K3Ca2UTe6 (C2/m, no. 12) | r2SCAN+rVV10 | average QTAIM charge of K 0.79 e | average QTAIM charge of Ca 1.47 e | average QTAIM charge of U 1.81 e | average QTAIM charge of Te -1.19 e
Nb3Se4 (C2/m) | DFT-r2SCAN | average QTAIM charge of Nb 1.30 e | average QTAIM charge of Se -0.97 e
Gd2H4Se (R-3m, no. 166) | DFT-r2SCAN | average QTAIM charge of Gd 1.86 e | average QTAIM charge of H -0.62 e | average QTAIM charge of Se -1.22 e
ScRu2 (P63/mmc) | DFT-r2SCAN | average QTAIM charge of Sc 1.59 e | average QTAIM charge of Ru -0.80 e
NaVSe2 (R-3m) | DFT-r2SCAN | average QTAIM charge of Na 0.85 e | average QTAIM charge of V 1.44 e | average QTAIM charge of Se -1.14 e
CrFe2AlC (P4/mmm) | DFT-r2SCAN | average QTAIM charge of Cr 0.41 e | average QTAIM charge of Fe 0.11 e | average QTAIM charge of Al 0.94 e | average QTAIM charge of C -1.57 e
Sc2ZrAlO (P4/mmm) | DFT-r2SCAN | average QTAIM charge of Sc 1.31 e | average QTAIM charge of Zr 0.83 e | average QTAIM charge of Al -1.88 e | average QTAIM charge of O -1.58 e
SmPO4 (P6422, no. 181) | DFT-r2SCAN | average QTAIM charge of Sm 2.34 e | average QTAIM charge of P 3.88 e | average QTAIM charge of O -1.56 e
Ca4Au9Al13 (P-6m2) | DFT-r2SCAN | average QTAIM charge of Ca 1.43 e | average QTAIM charge of Au -2.99 e | average QTAIM charge of Al 1.63 e
K2PbGeBr6 (R3, no. 146) | r2SCAN+rVV10 | average QTAIM charge of K 0.86 e | average QTAIM charge of Pb 1.19 e | average QTAIM charge of Ge 1.03 e | average QTAIM charge of Br -0.66 e
Pd3Pt2Sb (Cmmm, no. 65) | DFT-r2SCAN | average QTAIM charge of Pd -0.06 e | average QTAIM charge of Pt -0.35 e | average QTAIM charge of Sb 0.88 e
BaPdAl4 (Pmma, no. 51) | DFT-r2SCAN | average QTAIM charge of Ba 1.15 e | average QTAIM charge of Pd -3.75 e | average QTAIM charge of Al 0.65 e
BiRuO4 (Cmcm, no. 63) | DFT-r2SCAN | average QTAIM charge of Bi 2.02 e | average QTAIM charge of Ru 2.17 e | average QTAIM charge of O -1.05 e
Ca2Pt3ZnGa4 (P-4m2) | DFT-r2SCAN | average QTAIM charge of Ca 1.45 e | average QTAIM charge of Pt -1.44 e | average QTAIM charge of Zn 0.06 e | average QTAIM charge of Ga 0.34 e
ThRh2 (P63/mmc, no. 194) | DFT-r2SCAN | average QTAIM charge of Th 1.64 e | average QTAIM charge of Rh -0.82 e
Y3Mg3PtAu2 (P-62m, no. 189) | DFT-r2SCAN | average QTAIM charge of Y 1.67 e | average QTAIM charge of Mg 1.41 e | average QTAIM charge of Pt -3.72 e | average QTAIM charge of Au -2.76 e
Ba2Au2Al6Ge3 (I4mm) | DFT-r2SCAN | average QTAIM charge of Ba 1.28 e | average QTAIM charge of Au -3.06 e | average QTAIM charge of Al 1.65 e | average QTAIM charge of Ge -2.12 e
Mn4ZnAlC2 (P-6m2) | DFT-r2SCAN | average QTAIM charge of Mn 0.68 e | average QTAIM charge of Zn -0.27 e | average QTAIM charge of Al 0.29 e | average QTAIM charge of C -1.37 e
CaSnO3 (Cmcm, no. 63) | DFT-r2SCAN | average QTAIM charge of Ca 1.59 e | average QTAIM charge of Sn 2.51 e | average QTAIM charge of O -1.37 e
Pr2OSe2 (P21/c) | DFT-r2SCAN | average QTAIM charge of Pr 2.00 e | average QTAIM charge of O -1.41 e | average QTAIM charge of Se -1.30 e
VOBr (Pmmn, no. 59) | r2SCAN+U+rVV10 | average QTAIM charge of V 1.86 e | average QTAIM charge of O -1.28 e | average QTAIM charge of Br -0.57 e
RbAm2Cl8 (C2/m, no. 12) | r2SCAN+rVV10 | average QTAIM charge of Rb 0.88 e | average QTAIM charge of Am 2.11 e | average QTAIM charge of Cl -0.64 e
Ca6Co2Sn7 (C2/m, no. 12) | DFT-r2SCAN | average QTAIM charge of Ca 1.37 e | average QTAIM charge of Co -0.38 e | average QTAIM charge of Sn -1.06 e
BaRh2O4 (Pmmn, no. 59) | DFT-r2SCAN | average QTAIM charge of Ba 1.58 e | average QTAIM charge of Rh 1.30 e | average QTAIM charge of O -1.05 e